Computed values

Formula	Space group	System	Theory	Result
monoclinic LaLuO3 (lanthanum lutetium oxide)	P2/m	superlattice period 1 + 1	HSE06 hybrid DFT	volume 14.7 Å³ per atom
trigonal Mo3MnSn2C2	P3m1	-	DFT (PBEsol)	density 9.081 g/cm³; mean distance to the nearest neighbour 2.261 Å; lattice constant a 3.124 Å; lattice constant c 13.07 Å; mean distance from Sn to its 12 nearest neighbours 2.994 Å
hexagonal CrMoAs4	P-6m2	superlattice period 1 + 1	DFT (PBEsol)	shear modulus (Hill average) 47.67 GPa; Young's modulus (Hill average) 125.4 GPa; highest zone-centre vibration of the computed cell 385.0 cm⁻¹; Poisson's ratio (Hill average) 0.316; longitudinal speed of sound in a polycrystal 5.030 km/s; transverse speed of sound in a polycrystal 2.610 km/s
rhombohedral TaWS4	R3m	superlattice period 2 + 2	OFR2	density of states within about 0.4 eV of the Fermi level 0.332 states/eV per atom